First-principles data

## P impurity at the Sigma 11 (113) symmetric tilt boundary about [11̄0] in fcc Cu, most stable interstitial site, one solute atom per 0.85 nm²
r²SCAN results
remark: this method missed its lab check
E_seg relative to a substitutional site in bulk Cu (negative if bound): 0.42 eV

## the reaction CCC* → C2* + C* on Si-terminated IrSi(011) (axes b < a < c)
r²SCAN+rVV10//rev-vdW-DF2 results
remark: not checked against measurements
reaction energy with each species adsorbed separately: 0.80 eV

## low-density amorphous InGaZnO₄ (5.24 g/cm³), O atom (bonded to 1 Ga and 2 Zn; 3.41 Å from the defect) at an O vacancy holding one H (charge -1; as H on metal; the missing O was bonded to 2 Ga and 1 Zn; nearest metals Ga at 1.8 Å, Ga at 1.9 Å, Zn at 2.4 Å, Zn at 3.1 Å and Zn at 3.3 Å)
LAK on r²SCAN geometries results
remark: such values missed their lab check; a learned potential made the glass; metals trap two of the electrons, and in HSE06 such forms are almost never as stable as charge +1
¹⁷O quadrupolar coupling constant C_Q: 4.26 MHz

## amorphous multicomponent oxide with In, Ga and Zn cations in a mole ratio of 1:1:4, In atom (bonded to 6 O; 3.53 Å from the defect) at an O vacancy holding two H (charge +2; as one H on metal and a hydroxyl; the missing O was bonded to 1 In and 3 Zn; nearest metals Zn at 1.9 Å, Zn at 2.0 Å, Zn at 2.4 Å, In at 2.6 Å and Ga at 3.1 Å)
HSE06 on r²SCAN geometries results
remark: such values missed their lab check, which had only other elements; a learned potential made the glass
indium-115 quadrupolar coupling C_Q: 114 MHz

## bare (100) face of W, one impact of a neutral 8 eV He atom, incident along the normal, on a line that passes 1.65 Å from W at the top and 1.80 Å from W at the top, slab at 0 K, depths below the host's highest atom, negative above it
r²SCAN molecular dynamics results
remark: one trajectory, not a mean
projectile depth position (t = 22.4 fs): 0.18 Å
projectile depth position (t = 28.7 fs): -0.31 Å
projectile depth position (t = 33 fs): -0.89 Å
projectile depth position (t = 36.7 fs): -1.48 Å
projectile depth position (t = 43.8 fs): -2.64 Å
projectile depth position (t = 47.3 fs): -3.23 Å

## MoCl₃ adsorbed on the Si-terminated Mo₅Si₃(110) surface
detailed balance with unit sticking on r²SCAN+rVV10//rev-vdW-DF2 results
remark: the same calculation in rev-vdW-DF2 missed its lab check on binding energies
desorption rate constant at 200 °C, log10(k/s⁻¹): -31.4
desorption rate constant at 300 °C, log10(k/s⁻¹): -22.7
desorption rate constant at 400 °C, log10(k/s⁻¹): -16.6

## aqueous half-reaction [Co(C2H3O2)(H2O)5]²⁺ + e⁻ ⇌ [Co(C2H3O2)(H2O)5]⁺, ligand, in any protonation state: acetate
r²SCAN-D4/SMD//B3LYP-D4 with no outer waters and a literature proton hydration energy results
remark: the same calculation in ωB97M-V/SMD missed its lab check; the method's mean absolute error on like measurements is 0.26 V
E°_red (vs. SHE): 1.41 V

## β-Ga₂O₃ [#12], beryllium replacing gallium, in its lowest form at each charge
DD-r²SCAN results
remark: not checked against measurements
Ω_rel for q = -1 with EF at the valence-band maximum: -6.8 Å^3
relaxation volume (charge state -1, electron reservoir at the CBM): -14.0 Å^3
biaxial strain coefficient of the formation energy ((001) plane, tensile strain positive) in charge state -1, Fermi energy at the valence-band maximum: 100 meV/%
formation energy strain slope, uniaxial tension ∥ [100], q = -1, EF − E_VBM = 0: 11 meV/%

## N₂O/TiN(100) adsorption system with a bare substrate, coverage 0.86 per nm², reacted: split into N2 (on Ti) and O (on Ti), 1 N-O bond opened
vdW-DF2 results
remark: the same calculation in r2SCAN+rVV10 missed its lab check; other products may be lower
reactive adsorption energy relative to the gas-phase molecule (negative = exothermic): -4.65 eV

## wurtzite ZnO (0001) slab model (space group P63mc, 2 cation layers, no substrate), 2×2 cell, with 2 × (OH⁻ added on the positive face and H⁺ added on the negative face) per 36 Å² cell
r²SCAN+rVV10 results
remark: not checked against measurements; sensitive to the arrangement of H; the k-mesh can miss a band edge
electron affinity of the P+ face measured from the bulk EC: 3.07 eV
electron affinity from the bulk CBM at the negative polar surface: 4.05 eV

## gaseous WO(OMe)⁻, triplet, anion of: methoxooxotungsten
r²SCAN-D4//ωB97X-D3(BJ) results
remark: the singlet is spin-contaminated, so the true gap is probably about twice this; a ground state's spin is unsure
S–T gap E_singlet − E_triplet (without ZPVE): -0.06 eV

## La-substituted Al site in an a-Al₂O₃ stack with TaN(001) electrodes on both sides and 4.8 more O per square nanometre, 2.6 Å from the electrode's outer plane at interface 1, at a site bonded to 4 O, 8.0×10¹³ per cm²
GGA-PBEsol results
remark: one site in one model
Bader charge transfer from defect to electrode, in electrons gained by the electrode: 0.06
Bader charge of the La atom: 2.04 e

## clean (001) surface of C54-TiSi₂, reaction Si-[C3H9Si]* + Hf(NMe2)4 → Si-Hf(NMe2)3* + [C3H9Si]NMe2* (Hf(NMe2)4 = tetrakis(dimethylamido)hafnium) at a full inhibitor layer of (dimethylamino)trimethylsilane (bound by SiMe3(NMe2) → SiC3H9* + C2H6N*; 1.3 per nm²), 1.57 nm² cell, gas at 10 Pa
transition-state theory on optB88-vdW//r²SCAN+rVV10 results
remark: not checked against measurements; other bonds change too; the slab has a lower form; with estimated vibrations
log10 of the site-normalised net rate (s⁻¹) at 150 °C, parallel reactions not considered: -20.2
log10 of the site-normalised net rate (s⁻¹) at 250 °C, parallel reactions not considered: -17.7
log10 of the site-normalised net rate (s⁻¹) at 350 °C, parallel reactions not considered: -16.0

## breaking of the germanium–silicon bond of GeH₂(SiH₃)-SiH₃, a cluster mimicking SiGe, by the F⁻ anion with the NH₄⁺ cation in water, 3 further explicit waters, etchant at 1 mol/L, its parts already together, direct path with no adduct
ωB97M-V/SMD//B3LYP-D4 results
remark: this method missed its lab check; the change with temperature is unreliable; ωB97M-V's barriers for Ge and SiGe are far above those from measured etch rates
Gibbs energy of activation at 80 °C taken as the largest increase from the reactants or any preceding minimum: 178.3 kJ mol⁻¹
log10(k_Eyring/s⁻¹) per bond at 80 °C with 1 mol/L pre-associated etchant: -13.5

## amorphous HfO₂ surface with an OH density of 6.7 nm⁻², reaction C3H9Si* + H2O → C3H10OSi + H* at a full inhibitor layer of methoxytrimethylsilane (bound by SiMe3(OMe) + H* → SiC3H9* + CH4O; 2.5 per nm²), 1.19 nm² cell
HSE06-D3(BJ)//r²SCAN+rVV10 results
remark: r2SCAN+rVV10 missed its lab check on layers' densities and losses; one patch of a glass that a learned potential made
surface reaction barrier starting from the adsorbed state: 2.09 eV
saddle-point energy relative to the isolated reactants: 1.21 eV
energy change of reaction from isolated reactants to adsorbed products: -0.21 eV
E(separated products) − E(separated reactants): 0.58 eV
E_des of the gaseous product: 0.79 eV

## the 180° domain wall on (110) in tetragonal KNbO3, at -3% biaxial strain across the polar axis
LDA on r²SCAN+rVV10 geometries results
remark: not checked against measurements; the path didn't fully converge; may not be converged with the cell's length
DW migration barrier (whole wall, one step): 211.6 mJ/m²

## Si(100)-p(2×2) (clean, buckled dimers), Cr atom (bonded to 6 C) of intact adsorbed Cr(CO)6, coverage 0.85 per nm²
PBEsol ΔSCF on r²SCAN+rVV10 geometries results
remark: not checked against measurements; less sure, as electrons probably drifted into a level that the hole pulls down; less sure for a transition metal in a compound
Cr 2p3/2 core-level shift with respect to Cr bound to 6 C atoms in gaseous Cr(CO)₆: -1.64 eV

## the gas-phase dissociative ionization e⁻ + SOCl → SO⁺ + Cl + 2 e⁻
ωB97M-V//ωB97X-D3(BJ) results
remark: not checked against measurements
thermodynamic threshold (T = 0 K): 12.67 eV

## 4H-SiC, fluorine–chlorine defect pair (Fᵢ–Cl_C), 4H polytype, charge +2, on the C site with 4 Si at 1.89 Å
r²SCAN results
remark: such values missed their lab check
initial-state shift in C 1s core-electron binding energy (ΔCEBE) from its perfect-crystal value, for a single atom 2.7 Å from the defect center: 0.59 eV
C 1s binding energy shift from the defect-free crystal in the initial-state approximation, for one atom 2.8 Å from the defect centre (lower value of 2 site types at this distance): 0.59 eV
initial-state C 1s core-level binding energy shift relative to the pristine crystal, averaged over 2 atoms at 2.8 Å from the defect center (higher value of 2 inequivalent site types at that distance): 0.71 eV
initial-state shift in C 1s core-electron binding energy (ΔCEBE) from its perfect-crystal value, for a single atom 3.1 Å from the defect center: 1.03 eV
C 1s binding energy shift from the defect-free crystal in the initial-state approximation, for one atom 3.2 Å from the defect centre (lower value of 2 site types at this distance): 1.04 eV
C 1s BE(defective) − BE(pristine), initial state only, single atom, higher-valued of 2 kinds of site at 3.2 Å from the defect centre: 1.11 eV

## dissociation of adsorbed AlH₃Cl into adsorbed AlH₃ and Cl on Ru(0001)
optB88-vdW//rev-vdW-DF2 results
remark: the same calculation in rev-vdW-DF2 missed its lab check; DFT didn't follow the whole path
activation energy from the adsorbed reactant: 0.76 eV

## O vacancy close to the Si(001)/Si₄O₅N₂ interface, 0.3 Å into the amorphous Si4O5N2 from interface 1, total charge +1, reaction: Si-H-Si → Si-Si + H on a nearby anion
r²SCAN + harmonic transition-state theory results
remark: one path at one site in one model; an end point may not be fully relaxed; more than one step, with one saddle converged; the path dips below its start; only H's modes are counted; no tunnelling; not checked against measurements
ratio of forward rate constants for H and D, kf(H)/kf(D), at 125 °C: 2.1
ratio of forward rate constants for H and D, kf(H)/kf(D), at 400 °C: 1.7

## AlH2(N(CH3)2) adsorbed on Al/Ir-terminated IrAl(110)
optB88-vdW//rev-vdW-DF2 results
remark: the same calculation in rev-vdW-DF2 missed its lab check on binding energies; a bond is so stretched that an adsorbate may be little more than its pieces
harmonic ΔG_ads at 200 °C, 10 Pa: -2.20 eV
harmonic ΔG_ads at 300 °C, 10 Pa: -1.95 eV
harmonic ΔG_ads at 400 °C, 10 Pa: -1.70 eV

## C₇H₃NO₄²⁻ in water, singlet; ligand, in any protonation state: dipicolinate
ωB97M-V/SMD//B3LYP-D4 with no outer waters results
most negative donor atom charge (IAO): -0.77 e

## adsorption structure of SnCl₄ on bare, non-hydroxylated α-Al₂O₃(0001), coverage 0.73 per nm², reacted: split into SnCl3 (on Al and O) and Cl (on Al), 1 Sn-Cl bond opened
rev-vdW-DF2//r²SCAN+rVV10 results
remark: not checked against measurements; other products may be lower
reactive adsorption energy relative to the gas-phase molecule (negative = exothermic): -3.70 eV

## ZnCl_ads → Zn_ads + Cl_ads on the (111) surface of iridium
r²SCAN+rVV10//rev-vdW-DF2 results
remark: the same calculation in rev-vdW-DF2 missed its lab check
activation energy from the adsorbed reactant: 0.56 eV

## gas-phase reaction AlH2(MeCp) → AlH3 + cyclo[C(CH2)CHCHCHCH]
transition-state theory on CCSD(T)//PBE0-D3(BJ) with Lindemann falloff results
remark: the same calculation in ωB97M-V missed its lab check on main-group rates; the saddle lies below the separated products; a bond opens before this saddle, over an unknown barrier
log10 of the upper limit to the rate constant in s⁻¹ at 300 °C in 100 Pa of N₂: -4.4

## gas-phase reaction TaCl4 → TaCl3 + Cl
a collision-limit estimate on ωB97M(2)//PBE0-D3(BJ) with Lindemann falloff results
remark: not checked against measurements; a ground state's spin is unsure
log10 of the upper limit to the rate constant in s⁻¹ at 300 °C in 100 Pa of N₂: -22.0

## a-Si₂N₂O with NH₂, OH and NH surface densities of 1.7, 3.4 and 3.4 nm⁻², SiH4 adsorbed, 1.18 nm² cell
r²SCAN+rVV10 results
remark: one patch of a glass that a learned potential made; the slab has a lower form
shortest H_mol···H_surf contact: 2.20 Å
Q_Bader(adsorbate): 0.01 e

## CF₃CHO/Rh(111) adsorption system
RPBE//rev-vdW-DF2 results
remark: the same calculation in rev-vdW-DF2 missed its lab check
adsorption energy E_ads (negative = bound): -0.15 eV
formation energy referenced to gas-phase H₂O, CH₄, HF and H₂: 5.16 eV

## gaseous IrCp(CO)(PH3)
PBE0-D3(BJ) results
min. d(Ir-C) (central atom–ligand): 1.823 Å
maximum centre–ligand Ir–C bond distance: 2.290 Å
Ir-P bond distance, center to ligand: 2.200 Å
intrinsic atomic orbital charge on the central Ir: 0.41 e
q_Bader(Ir), central atom: 0.24 e

## P21/c ZrO₂ with 3.12% of the cations replaced by Y and 3.12% by Ta, stress-free, one quasi-random Zr30YTaO64 cell
HSE results
remark: not checked against measurements
calculated band gap (counting any defect levels): 5.16 eV

## a-SiO₂ in the dried state (surface concentration of free OH: 1.4/nm²) with Si sites that are strained and exposed, reaction O-H* + GeH4 → O-GeH3* + H2, 1.45 nm² cell, gas at 10 Pa
transition-state theory on HSE06-D3(BJ)//r²SCAN+rVV10 results
remark: r2SCAN+rVV10 missed its lab check on sticking probabilities; one patch of a glass that a learned potential made; the slab has a lower form; with estimated vibrations
log10 of the site-normalised net rate (s⁻¹) at 150 °C, parallel reactions not considered: -18.0
log10 of the site-normalised net rate (s⁻¹) at 250 °C, parallel reactions not considered: -14.3
log10 of the site-normalised net rate (s⁻¹) at 350 °C, parallel reactions not considered: -11.8
log10 of the site-normalised net rate (s⁻¹) at 450 °C, parallel reactions not considered: -10.0